monoclinic HfO2, native Hf interstitial (Hf_i), M_tot = 0 μ_B at q = 0, M_tot = 1 μ_B at q = -1 by DD-r2SCAN (remark: a lower electronic state was found; from an extrapolated curve; such values missed their lab check) -> energy released on relaxing charge state -1 from the equilibrium geometry of charge state 0 to its own 0.98 eV, Huang–Rhys factor S for relaxation in charge state -1 from the geometry of charge state 0 44
Si2N2O [Cmc21], vacancy of Si, net spin 0 μB at charge 0 and 1 μB at charge -1, in a metastable form at charge 0 by DD-r2SCAN (remark: a lower electronic state was found; one charge is never the lowest (negative U); such values missed their lab check) -> energy released on relaxing charge state 0 from the equilibrium geometry of charge state -1 to its own 2.03 eV, energy released on relaxing charge state -1 from the equilibrium geometry of charge state 0 to its own 2.79 eV
4H-SiC, interstitial O atom (O_i), overall spin moment 1 μB when the defect charge is +1, 0 μB when it is 0, metastable arrangement when it is 0 by DD-r2SCAN (remark: from an extrapolated curve; such values missed their lab check) -> energy released on relaxing charge state +1 from the equilibrium geometry of charge state 0 to its own 1.30 eV, Huang–Rhys factor S for relaxation in charge state +1 from the geometry of charge state 0 29
wurtzite GaN [P63mc], Sn on Ga's site next to a vacancy of Ga, net spin 1 μB at charge -1 and 0 μB at charge -2 by HSE06 (remark: such values missed their lab check) -> energy released on relaxing charge state -1 from the equilibrium geometry of charge state -2 to its own 0.55 eV, Huang–Rhys factor S for relaxation in charge state -1 from the geometry of charge state -2 13, effective phonon energy ħΩ in charge state -1, along the -1/-2 configuration coordinate 37 meV, energy released on relaxing charge state -2 from the equilibrium geometry of charge state -1 to its own 0.65 eV, Huang–Rhys factor S for relaxation in charge state -2 from the geometry of charge state -1 14, effective phonon energy ħΩ in charge state -2, along the -1/-2 configuration coordinate 41 meV
alpha-quartz SiO2 [P3_221], F at the O position (FO), M_tot = 0 μ_B at q = +1, M_tot = 1 μ_B at q = 0 by HISS (remark: one charge is never the lowest (negative U); from an extrapolated curve; such values missed their lab check) -> energy released on relaxing charge state 0 from the equilibrium geometry of charge state +1 to its own 4.19 eV
bixbyite In2O3 [Ia-3], Ga at the In position (GaIn), 6-fold O-coordinated In site, mean distance 2.18 Å, total magnetic moment 1 μB for q = +1 and 0 μB for q = 0 by HISS (remark: from an extrapolated curve; such values missed their lab check) -> energy released on relaxing charge state +1 from the equilibrium geometry of charge state 0 to its own 1.17 eV, Huang–Rhys factor S for relaxation in charge state +1 from the geometry of charge state 0 37
β-Si3N4, P at the N position (PN), N site in a shell of 3 Si, mean radius 1.73 Å, charge states +1 and 0 with net moments of 1 μB and 0 μB respectively, the 0 state being metastable by DD-r2SCAN (remark: one charge is never the lowest (negative U); such values missed their lab check) -> energy released on relaxing charge state +1 from the equilibrium geometry of charge state 0 to its own 0.77 eV, Huang–Rhys factor S for relaxation in charge state +1 from the geometry of charge state 0 10, effective phonon energy ħΩ in charge state +1, along the +1/0 configuration coordinate 66 meV, energy released on relaxing charge state 0 from the equilibrium geometry of charge state +1 to its own 0.83 eV, Huang–Rhys factor S for relaxation in charge state 0 from the geometry of charge state +1 11, effective phonon energy ħΩ in charge state 0, along the +1/0 configuration coordinate 69 meV
ZnO, Pd at the Zn position (PdZn), M_tot = 2 μ_B at q = 0, M_tot = 1 μ_B at q = -1 by DD-r2SCAN (remark: such values missed their lab check) -> energy released on relaxing charge state 0 from the equilibrium geometry of charge state -1 to its own 1.15 eV, Huang–Rhys factor S for relaxation in charge state 0 from the geometry of charge state -1 37, effective phonon energy ħΩ in charge state 0, along the 0/-1 configuration coordinate 28 meV, energy released on relaxing charge state -1 from the equilibrium geometry of charge state 0 to its own 1.01 eV, Huang–Rhys factor S for relaxation in charge state -1 from the geometry of charge state 0 44, effective phonon energy ħΩ in charge state -1, along the 0/-1 configuration coordinate 20 meV
Si, substitutional vanadium atom, M_tot = 1 μ_B at q = 0, M_tot = 2 μ_B at q = -1 by r²SCAN (remark: the spin is unsure; such values missed their lab check) -> energy released on relaxing charge state 0 from the equilibrium geometry of charge state -1 to its own 0.03 eV, Huang–Rhys factor S for relaxation in charge state 0 from the geometry of charge state -1 1.2, effective phonon energy ħΩ in charge state 0, along the 0/-1 configuration coordinate 26 meV, energy released on relaxing charge state -1 from the equilibrium geometry of charge state 0 to its own 0.03 eV, Huang–Rhys factor S for relaxation in charge state -1 from the geometry of charge state 0 1.2, effective phonon energy ħΩ in charge state -1, along the 0/-1 configuration coordinate 26 meV
monoclinic InGaZnO4 [P2/m], oxygen divacancy (VO–VO), ordered cations, at the O sites with nearest neighbours 3 In + 1 Zn (d_avg = 2.12 Å) and 3 In + 1 Zn (d_avg = 2.12 Å), spin moment 1 μB in the +1 charge state and 0 μB in the 0 charge state, with the 0 state in a metastable geometry by HISS (remark: one charge is never the lowest (negative U); such values missed their lab check) -> energy released on relaxing charge state +1 from the equilibrium geometry of charge state 0 to its own 1.26 eV, Huang–Rhys factor S for relaxation in charge state +1 from the geometry of charge state 0 72, effective phonon energy ħΩ in charge state +1, along the +1/0 configuration coordinate 15 meV, energy released on relaxing charge state 0 from the equilibrium geometry of charge state +1 to its own 0.91 eV, Huang–Rhys factor S for relaxation in charge state 0 from the geometry of charge state +1 51, effective phonon energy ħΩ in charge state 0, along the +1/0 configuration coordinate 14 meV
sapphire (Al2O3), Pd at the Al position (PdAl), M_tot = 1 μ_B at q = -2, M_tot = 0 μ_B at q = -3 by r²SCAN (remark: such values missed their lab check) -> energy released on relaxing charge state -2 from the equilibrium geometry of charge state -3 to its own 1.55 eV, Huang–Rhys factor S for relaxation in charge state -2 from the geometry of charge state -3 64, effective phonon energy ħΩ in charge state -2, along the -2/-3 configuration coordinate 19 meV, energy released on relaxing charge state -3 from the equilibrium geometry of charge state -2 to its own 1.73 eV, Huang–Rhys factor S for relaxation in charge state -3 from the geometry of charge state -2 77, effective phonon energy ħΩ in charge state -3, along the -2/-3 configuration coordinate 18 meV
tetragonal HfSiO4 [I4_1/amd], P at the Si position (PSi), M_tot = 1 μ_B at q = 0, M_tot = 0 μ_B at q = -1 by r²SCAN (remark: one charge is never the lowest (negative U); it has rearranged away from the named sites; such values missed their lab check) -> energy released on relaxing charge state 0 from the equilibrium geometry of charge state -1 to its own 2.88 eV, energy released on relaxing charge state -1 from the equilibrium geometry of charge state 0 to its own 2.08 eV
monoclinic HfZrO4 [Pc], Ga at the Hf position (GaHf), M_tot = 1 μ_B at q = 0, M_tot = 0 μ_B at q = -1 by r²SCAN (remark: the same atoms are lower as another defect; from an extrapolated curve; such values missed their lab check) -> energy released on relaxing charge state 0 from the equilibrium geometry of charge state -1 to its own 0.77 eV, Huang–Rhys factor S for relaxation in charge state 0 from the geometry of charge state -1 22
monoclinic ZrO2 [P2_1/c], O monovacancy (VO), 4-fold Zr-coordinated O site, mean distance 2.21 Å, total magnetic moment 0 μB for q = 0 and 1 μB for q = -1 by HSE06 (remark: from an extrapolated curve; such values missed their lab check) -> energy released on relaxing charge state -1 from the equilibrium geometry of charge state 0 to its own 0.60 eV, Huang–Rhys factor S for relaxation in charge state -1 from the geometry of charge state 0 12
GaP, Ru at the Ga position (RuGa), M_tot = 0 μ_B at q = +1, M_tot = 1 μ_B at q = 0 by r²SCAN (remark: such values missed their lab check) -> energy released on relaxing charge state +1 from the equilibrium geometry of charge state 0 to its own 0.17 eV, Huang–Rhys factor S for relaxation in charge state +1 from the geometry of charge state 0 8.6, effective phonon energy ħΩ in charge state +1, along the +1/0 configuration coordinate 18 meV, energy released on relaxing charge state 0 from the equilibrium geometry of charge state +1 to its own 0.18 eV, Huang–Rhys factor S for relaxation in charge state 0 from the geometry of charge state +1 8.8, effective phonon energy ħΩ in charge state 0, along the +1/0 configuration coordinate 19 meV
Ge, interstitial H atom (H_i), overall spin moment 1 μB when the defect charge is 0, 0 μB when it is -1, metastable arrangement when it is 0 by HSE06 (remark: one charge is never the lowest (negative U); from an extrapolated curve; such values missed their lab check) -> energy released on relaxing charge state 0 from the equilibrium geometry of charge state -1 to its own 0.10 eV, Huang–Rhys factor S for relaxation in charge state 0 from the geometry of charge state -1 7.6
β-Ga2O3 [C2/m], native Ga interstitial (Ga_i), M_tot = 1 μ_B at q = +2, M_tot = 0 μ_B at q = +1 by HISS (remark: one charge is never the lowest (negative U); such values missed their lab check) -> energy released on relaxing charge state +2 from the equilibrium geometry of charge state +1 to its own 1.51 eV, Huang–Rhys factor S for relaxation in charge state +2 from the geometry of charge state +1 40, effective phonon energy ħΩ in charge state +2, along the +2/+1 configuration coordinate 33 meV, energy released on relaxing charge state +1 from the equilibrium geometry of charge state +2 to its own 1.25 eV, Huang–Rhys factor S for relaxation in charge state +1 from the geometry of charge state +2 31, effective phonon energy ħΩ in charge state +1, along the +2/+1 configuration coordinate 36 meV
diamond (C), substitutional Hg atom (HgC), M_tot = 2 μ_B at q = 0, M_tot = 1 μ_B at q = -1 by DD-r2SCAN (remark: the spin is unsure; such values missed their lab check) -> energy released on relaxing charge state 0 from the equilibrium geometry of charge state -1 to its own 0.14 eV, Huang–Rhys factor S for relaxation in charge state 0 from the geometry of charge state -1 3.8, effective phonon energy ħΩ in charge state 0, along the 0/-1 configuration coordinate 38 meV, energy released on relaxing charge state -1 from the equilibrium geometry of charge state 0 to its own 0.14 eV, Huang–Rhys factor S for relaxation in charge state -1 from the geometry of charge state 0 3.7, effective phonon energy ħΩ in charge state -1, along the 0/-1 configuration coordinate 38 meV